DFT results

cubic MoLaRa₂O₆ (Fm-3m) by SCAN+rVV10 => density of states within about 0.2 eV of the Fermi level 0.401 states/eV per atom
ScAgO (P4/nmm), on the lattice of LuAgO by GGA-PBEsol => density of states within about 0.2 eV of the Fermi level 0.302 states/eV per atom
trigonal TiHf₃P₄ (P3m1), at 2.5 GPa by GGA-PBEsol => density of states within about 0.2 eV of the Fermi level 0.266 states/eV per atom
hexagonal AuEuGe (P-6m2) by optB86b-vdW+U (remark: doubtful) => density of states within about 0.2 eV of the Fermi level 0.363 states/eV per atom
orthorhombic Ga₄N₂AsSb (Pmm2) by r2SCAN+rVV10 => density of states within about 0.2 eV of the Fermi level 0.184 states/eV per atom
hexagonal Ba₂Zn₂SiGa (P-6m2) by HSEsol => density of states within about 0.2 eV of the Fermi level 0.484 states/eV per atom
tetragonal AlCu₂Pt (P4/mmm), on the lattice of NiCu2Al by r²SCAN => density of states within about 0.2 eV of the Fermi level 0.352 states/eV per atom, mean Fermi velocity 6.928 10⁵ m/s
ScPdP (P-62m) by vdW-DF-C09 => density of states within about 0.2 eV of the Fermi level 0.199 states/eV per atom